HSE predicts that a pair made of Al substituting for La and F substituting for O in hexagonal lanthanum sesquioxide (charge 0, spin 1/2, on the O site with 6 La at a mean 2.73 Å, about C1 symmetry, nucleus: La with 7 O at 2.33 to 2.87 Å, 3.7 Å from the atom with the most spin) (remark: the cell is far too small for this state; the isotropic part lacks core polarization) has a smallest-magnitude principal value of the ¹³⁹La hyperfine tensor of 29.2 MHz, an intermediate-magnitude principal value of the HFC tensor A(¹³⁹La) of 33.1 MHz and an eigenvalue of the ¹³⁹La hyperfine interaction tensor with the largest absolute value of 46.3 MHz.